Crystal; Symmetry; Case; Theory; Remark; Result
amorphous In-Ga oxide (In:Ga = 1:5); -; "O atom (neighbours Ga at 2.00 Å (which has 3 O), Ga at 2.04 Å (5 O), Ga at 2.05 Å (4 O), In at 2.21 Å (5 O); 2.58 Å from the defect) at an O vacancy holding one H (charge +1; as H on metal; the missing O was bonded to 3 Ga; nearest metals Ga at 2.0 Å, Ga at 2.2 Å, Ga at 2.7 Å, Ga at 3.0 Å and Ga at 3.3 Å)"; HSE06 ΔSCF on r2SCAN geometries; "not checked against measurements; a learned potential made the glass; includes a lasting rearrangement of the glass; without the cell's charged background, about 0.2 eV higher per unit of positive charge"; core-level O 1s binding-energy shift (relative to its element's mean in the defect-free film) 0.53 eV
one layer of pseudomorphic Co on Rh(111); -; -; GGA-PBEsol; the added element's arrangement is assumed; d-band centre of top-layer Co relative to the Fermi level -1.33 eV
[WO2(C6H5O7)(OH)]²⁻(aq); -; "octahedral, singlet, ligand bound by 1 alcohol O and 2 carboxyl O, protonated at carboxyl O; ligand, in any protonation state: citrate"; ωB97M-V/SMD//B3LYP-D4 with 12 explicit outer waters; -; total intrinsic atomic orbital charge on the outer waters -0.51 e
molybdenite (molybdenum(IV) sulfide); P63/mmc; chromium-for-molybdenum substitution (CrMo), μi = μi(pure element) for every species; HSE; "a hybrid suits this metal reservoir poorly; not checked against measurements"; "formation energy with Fermi level in mid gap 1.73 eV; most stable charge with Fermi level in mid gap 0.00 e; formation energy with Fermi level at valence band top (charge 0) 1.73 eV; formation energy with Fermi level at valence band top (charge -1) 2.58 eV"
alpha-quartz SiO2; P3221; As on O's site, charge +1; r²SCAN; "such values missed their lab check; the ground state's spin is unsure"; "initial-state O 1s binding-energy shift from the perfect crystal (one atom 2.6 Å from the defect's centre) 1.79 eV; initial-state O 1s binding-energy shift from the perfect crystal (one atom 2.9 Å from the defect's centre, the lower in value of 2 sorts there) 0.98 eV; initial-state O 1s binding-energy shift from the perfect crystal (one atom 2.9 Å from the defect's centre, the higher in value of 2 sorts there) 1.24 eV; initial-state O 1s binding-energy shift from the perfect crystal (one atom 3.0 Å from the defect's centre, the 3rd highest in value of 3 sorts there) 0.83 eV; initial-state O 1s binding-energy shift from the perfect crystal (one atom 3.0 Å from the defect's centre, the 2nd highest in value of 3 sorts there) 0.94 eV; initial-state O 1s binding-energy shift from the perfect crystal (one atom 3.0 Å from the defect's centre, the highest in value of 3 sorts there) 1.08 eV"
amorphous In-Ga-Zn-O (In:Ga:Zn = 2:1:2); -; "Ga atom (bonded to 4 O; 2.31 Å from the defect) at an O vacancy holding one H (charge +1; as H on metal; the missing O was bonded to 2 Ga and 1 Zn; nearest metals Ga at 1.8 Å, Zn at 2.1 Å, Ga at 2.3 Å, Zn at 2.9 Å and In at 3.2 Å)"; HSE06 on r2SCAN geometries; "such values missed their lab check; a learned potential made the glass"; quadrupole coupling C_Q of ⁷¹Ga 27.6 MHz
gaseous Se(NH2)(OiPr); -; name: amido(isopropoxo)selenium; binary-encounter-Bethe (BEB) theory on Hartree-Fock orbitals with an ωB97M-V threshold; not checked against measurements; "peak total electron-impact ionization cross section 15.6 Å²; electron energy at the peak of the ionization cross section 76 eV"
CH3C(CH)O adsorbed on Ir(111); -; -; optB88-vdW//rev-vdW-DF2; the same calculation in rev-vdW-DF2 missed its lab check; formation energy (against CH4(g), H2O(g) and H2(g)) 2.17 eV
amorphous HfO2 with 6.7 OH/nm²; -; "reaction O-[C4H12NSi]* + HfCp2Me2 → O-Hf(C5H5)2Me* + [C4H12NSi]Me (HfCp2Me2 = bis(cyclopentadienyl)dimethylhafnium) at a full inhibitor layer of bis(dimethylamino)dimethylsilane (bound by SiMe2(NMe2)2 + H* → SiC4H12N* + C2H7N; 1.7 per nm²), less one molecule per cell,, surface cell area 1.19 nm²"; HSE06-D3(BJ)//r2SCAN+rVV10; "not checked against measurements; an unconfirmed saddle; one patch of a glass that a learned potential made; other bonds change too"; "transition-state energy (relative to the separated reactants) 1.51 eV; activation barrier (from the adsorbed state) 2.95 eV"
InGaZnO4 with an amorphous structure; -; "Zn atom (bonded to 4 O; 3.78 Å from the defect) at an O vacancy (charge 0; the missing O was bonded to 2 In, 1 Ga and 1 Zn; nearest metals In at 1.9 Å, Zn at 2.0 Å, Ga at 2.0 Å, In at 2.1 Å and Zn at 3.3 Å)"; r²SCAN; "not checked against measurements; a learned potential made the glass; with the core hole its sign may differ"; "initial-state Zn 1s binding-energy shift (relative to its element's mean in the defect-free film) 0.25 eV; initial-state Zn 1s binding-energy shift (relative to the same atom without the defect) 0.15 eV"
gas-phase dissociation In(C5Me5)Me → In(C5Me5) + CH3; -; -; PBE0-D3(BJ)//ωB97X-D3(BJ); not checked against measurements; bond dissociation energy at 0 K 0.34 eV
T-phase (P42/nmc) Hf0.5Zr0.5O2 (001) film with 6 layers of metal ions and vacuum on both sides; -; indices based on a 3.6 × 3.6 × 5.2 Å unit cell, layered Hf/Zr ordering, 2 adsorbed HCl per face, 26 Å² surface cell; r2SCAN+rVV10; "the same calculation in HSE06 missed its lab check; sensitive to the arrangement of H; the k-mesh can miss a band edge"; ionisation energy (from the bulk band edge, mean of both faces) 9.22 eV